Computed values

tetragonal MgLaSi$_2$ (#141), (110)-oriented surface, 4.5 Å film / r2SCAN+SOC / work function: 3.5 eV
trigonal Ti$_3$Al$_3$Si$_2$C$_4$ (#164), neutral Al on the Ti site (AlTi) (6-fold site), 48-atom cell / hybrid DFT (HSE06) (remark: doubtful: the cells may differ in a second way, such as a distortion that only some of them made, so their differences needn't come from the stated change) / density of states within about 0.4 eV of the Fermi level: 0.151 states/eV per atom
Cs2Al2P2S (C2/m) / SevenNet-l3i5 (machine-learned potential) / bulk modulus: 24 GPa
monoclinic Co$_3$CuNi (#8) / EAM (force field) / shear modulus (Hill average): 67.20 GPa / Young's modulus (Hill average): 178.0 GPa / highest zone-centre vibration of the computed cell: 281.0 cm⁻¹ / energy of mixing from Co4Ni and Cu4Ni in the I4/m structure: 10.94 meV/atom / Poisson's ratio (Hill average): 0.324 / longitudinal speed of sound in a polycrystal: 5.403 km/s
tetragonal Ga$_2$GeSe (#122), (110)-oriented surface, 4.0 Å film / HISS / theoretical band gap: 2.2 eV
orthorhombic ScAuO$_3$ (#65), neutral vacant Sc site (VSc), 30-atom cell / DFT-PBEsol (remark: doubtful: the moment doesn't fit the electron count, so bands are partly filled on this k-mesh) / theoretical widest gap near the Fermi level: 0.586 eV / theoretical gap between filled and empty levels: 0.000 eV
Mn3Rh, (111) film, about 8 Å thick / DFT-PBEsol / density of states within about 0.2 eV of the Fermi level: 1.354 states/eV per atom
triclinic ZnCdMnNbO$_6$ (#1) / TM / largest spin moment on one atom: 3.582 μB
YNiO3 (R-3c), neutral Ni-on-Y antisite, 40-atom cell / DFT (r2SCAN) / density of states within about 0.4 eV of the Fermi level: 0.221 states/eV per atom / largest spin moment on one atom: 1.732 μB
C15 ScNi$_2$, Nb-on-Sc substitution (NbSc), 1 in 8 / LAK / density of states within about 0.4 eV of the Fermi level: 0.798 states/eV per atom
tetragonal ZrNbGa (#129), (100)-oriented surface, 9.6 Å film / WC / work function: 3.8 eV
trigonal Mn$_2$Rh$_3$Sb (#164), (10$\bar{1}$0)-oriented surface, 15.0 Å film / hybrid DFT (HSE06) / density of states within about 0.2 eV of the Fermi level: 0.316 states/eV per atom / spin polarisation near the Fermi level: 2.90 % / largest spin moment on one atom: 4.421 μB
LaCo2B2 (I4/mmm), neutral Co vacancy, 25-atom cell, from the pure elements / DFT-PBEsol / formation energy: 3.4 eV
ilmenite-type MgSiO$_3$, As-on-Mg substitution (AsMg), 1 in 8 / DFT-PBEsol / substitution energy: 8.3 eV
tetragonal Cs$_2$TcBr$_4$I$_2$ (#139), (101)-oriented surface, 12.4 Å film / r2SCAN+SOC / work function: 5.2 eV
orthorhombic SnSi$_2$Ge$_3$ (#20) / DFT (r2SCAN) / lattice constant a: 5.741 Å / lattice constant b: 17.14 Å / lattice constant c: 5.725 Å / density: 4.631 g/cm³ / mean distance to the nearest neighbour: 2.442 Å / mean distance from Sn to its 4 nearest neighbours: 2.611 Å
trigonal TiVPt$_3$Si$_5$ (#156) / DFT (r2SCAN) / lattice constant a: 3.871 Å / lattice constant c: 12.59 Å
Sr3NiPbO6 (R-3c), F substituting for O, 1 in 24 / r2SCAN+rVV10 / theoretical widest gap near the Fermi level: 0.372 eV / theoretical gap between filled and empty levels: 0.142 eV
rhombohedral PtPd$_2$Te$_6$ (#148), (10$\bar{1}$0)-oriented surface, 8.1 Å film / DFT (r2SCAN) / density of states within about 0.2 eV of the Fermi level: 0.502 states/eV per atom
tetragonal Li$_8$N$_2$Te (#109), As-on-Te substitution (AsTe), 1 in 4 / PET-OMat-S+D3(BJ) (machine-learned potential) / substitution energy: 1.0 eV
BaTiO3 (Pm), Si substituting for O (next to 1 Ti), 1 in 18 / hybrid DFT (HSE06) (remark: doubtful: the cell isn't fully relaxed) / theoretical widest gap near the Fermi level: 1.653 eV / theoretical gap between filled and empty levels: 1.359 eV [lab value: undoped BaTiO3 (perovskite, P4mm): band gap = 3.3 eV (approximate)]
tetragonal CdSb$_2$ (#98), neutral Sb on the Cd site (SbCd), 24-atom cell, Cd-rich / r2SCAN+D3(BJ) / formation energy: 1.6 eV
Mn$_2$Pt$_5$Zn, (100)-oriented film, about 8 Å thick ({110} on the underlying cubic axes), with Cr for the outermost Mn / BEEF-vdW / work function: 4.9 eV
rhombohedral InGa$_3$N$_2$Sb$_2$ (#160) / hybrid DFT (HSE06) (remark: doubtful: it includes the strain energy of another functional's geometry) / formation energy: 0.2 eV per atom
monoclinic CrMnSe$_4$ (#10) / optPBE-vdW / formation energy: -0.5 eV per atom
BeAg₂I₄ (No. 121) / DFT-PBEsol / elastic Debye temperature: 120.5 K
rhombohedral Hf$_6$TiN$_7$ (#166), Zr-on-Hf substitution (ZrHf) (site 1 of 3), 16.7% Zr / r2SCAN+SOC / density of states within about 0.4 eV of the Fermi level: 0.316 states/eV per atom
cubic TiTaWAl (#216), Sc-on-Ti substitution (ScTi), 1 in 8 / BEEF-vdW / substitution energy: 0.3 eV
monoclinic Ag$_3$Zn$_4$Al$_2$ (#12), neutral vacant Ag site (VAg) (next to 2 Ag, 3 Al and 7 Zn), 36-atom cell / MVS / density of states within about 0.4 eV of the Fermi level: 0.282 states/eV per atom
hexagonal SrPdIn (#189), (10$\bar{1}$0)-oriented surface, 19.6 Å film / DFT-PBEsol (remark: doubtful) / density of states within about 0.2 eV of the Fermi level: 0.559 states/eV per atom
orthorhombic Ba$_2$CaPd$_3$O$_6$ (#69), Sb-on-Pd substitution (SbPd) (site 2 of 2), 1 in 6 / AM05 / net spin moment of the cell: 1 μB / largest spin moment on one atom: 0.592 μB
triclinic Pb$_7$SnSe$_3$Te$_5$ (#1), Sb-on-Pb substitution (SbPb) (site 2 of 7), 1 in 14 / DFT-PBEsol / substitution energy: 1.2 eV